Mo3V (Immm), (010)-oriented surface, 4.4 Å slab; HSE; work function: 4.47 eV
InTi3S6 (R-3), (11-20)-oriented surface, 8.7 Å slab; r²SCAN+D3(BJ)-ATM (remark: doubtful); density of states within about 0.2 eV of the Fermi level: 0.440 states/eV per atom
Nb4Mo5 (P-3m1), neutral Mo vacancy (next to 1 Mo and 7 Nb), 36-atom cell, Nb-rich; GGA-PBEsol; formation energy: 3.04 eV
SnNb5Ge2 (Fmmm), neutral germanium vacancy (VGe) (site 1 of 2), 32-atom simulation cell, with respect to the elemental phases; HSE (remark: doubtful: it includes the strain energy of another functional's geometry); formation energy: 3.11 eV
Ag3CuIn (Pnma), (100) surface, 13.9 Å film; vdW-DF2; work function: 4.65 eV
Al2GaP2Sb (Cm), (010)-oriented surface, 8.0 Å slab; HSE; mean distance to the nearest neighbour: 2.388 Å; distance between the film's outermost nuclei: 6.956 Å; shortest distance between two atoms: 2.318 Å
Sr2Au4Zn3Ga (C222), Co substituting for Zn (4-fold site), 1 in 9; GGA-PBEsol; lattice constant a: 6.361 Å; lattice constant b: 6.395 Å; lattice constant c: 10.13 Å; mean distance from the doped site to its 4 nearest neighbours: 2.567 Å; change in volume per atom: -1.015 %
AgLaSrSe3 (Cmcm), neutral selenium vacancy (VSe) (5-fold site), 36-atom simulation cell, with respect to the elemental phases; PET-OMat-S+D3(BJ) (machine-learned potential); formation energy: 3.33 eV
Cr3N (P6322); mBEEF (remark: doubtful: it includes the strain energy of another functional's geometry); formation energy: 0.07 eV/atom
Ta5Se8 (C2/m), tellurium-for-selenium substitution (TeSe) (site 1 of 3), sublattice concentration 1/16; GGA-PBEsol; density of states within about 0.4 eV of the Fermi level: 0.548 states/eV per atom
AlCoFe4 (P4/mmm); HSE; net magnetic moment: 2.15 μB/atom
Zn2YBaGe2 (P-3m1), (11-20)-oriented surface, 8.5 Å slab; rev-vdW-DF2; density of states within about 0.2 eV of the Fermi level: 0.674 states/eV per atom